Simulation summary

Q: What does r2SCAN+U give for triclinic Ag2 Co1 F8 Sr1 (P1)?
A: The gap slope with pressure is -12.5 meV/GPa, the calculated gap slope with log volume is 0.75 eV, the calculated least direct gap slope with log volume is 0.78 eV, the log moment slope with log volume is 0.06 and the hydrostatic bulk modulus is 60.0 GPa.